Simulation summary

Within r2SCAN, cubic intermetallic Li2AuGa in F-43m is found to have a ΔE_f of -0.53 eV/atom.
Within r2SCAN, orthorhombic calcium tin oxide CaSn2O4 in Imma is found to have a shear modulus of elasticity of 19 GPa and a Young modulus of 53 GPa.
Within the study of adsorption in HSE06+D4 (starting from r²SCAN's structures), a (11-20)-oriented surface of rhombohedral ordered Hg0.5Zn0.5S in R3m (remark: at this coverage) is found to have a H adsorption energy (HSE06+D4) of 0.77 eV.
orthorhombic SrBrCl in Pnma was studied in r2SCAN, where its shear modulus of elasticity equals 17 GPa and its Young modulus equals 45 GPa.
The (20-21) surface of AcIr3Ga2 in P6/mmm was studied in r2SCAN, where its vacuum work function equals 3.96 eV.
Within r2SCAN, HfZr4N4 in I4/m is found to have a compression modulus of 223 GPa.
Within r2SCAN, orthorhombic tantalum palladium selenide Ta2Pd3Se8 in Pbam is found to have a mean atomic volume of 23.5 Å³ per atom.
Within OFR2, hexagonal intermetallic NiRh3 in P63/mmc is found to have a theoretical density of 11.74 g/cc and an electronic DOS g(E_F) of 1.12 per eV per atom.
A (110)-oriented surface of orthorhombic thorium rhenium boride ThReB4 in Cmmm was studied in r²SCAN+rVV10, where its vacuum work function equals 3.90 eV.
Within derived from HSE06, and from the study of doping limits (r²SCAN+rVV10, against HSE06's band edges), monoclinic InGaO3 in C2/m is found to have a Fermi energy range ΔE_F between the two doping limits of 4.39 eV.
Within r2SCAN, monoclinic barium rhodium silicide BaRh2Si9 in C2/c is found to have an elongation of the crystal's equilibrium form of 1.029, a degree of flatness of the equilibrium particle shape of 1.1, a proportion of the equilibrium particle surface occupied by the dominant facet type of 17 %, an average surface energy of the equilibrium crystal shape of 1.18 J/m^2, an E_form (5 nm NP) of -0.231 eV/atom and a sphericity (Wulff construction) of 0.96.
CsGeTaS5 in P-1 was studied in r²SCAN+rVV10, where its mean atomic volume equals 25.9 Å³ per atom.